Formula; System; Functional; Remark; Excess stress per face along the cell's 5.04 Å edge (positive if tensile) [N/m]; Excess stress per face perpendicular to the cell's 5.04 Å edge (positive if tensile) [N/m]; Magnitude of the shear excess stress per face along the cell's 5.04 Å edge [N/m]
free-standing (101) slab of polar orthorhombic (Pca21) Hf0.5Zr0.5O2 with 8 cation layers; polarized along c, alternating planes of hafnium and zirconium, 1 oxygen per 37 Å² of each face exchanged for 2 fluorine apiece; r2SCAN+rVV10; "not checked against measurements; includes the effect of the field from its faces' net charge; it may have no barrier to the lower form; only metastable"; -2.69; 1.30; 0.47